Calculated properties

compound, space group, case, functional, result
CaLaPbSn5, Pmmm, 2 + 2 superlattice, GGA-PBE, density of states within about 0.4 eV of the Fermi level 0.477 states/eV per atom
C, -, sheet, rSCAN, theoretical band gap 0.00 eV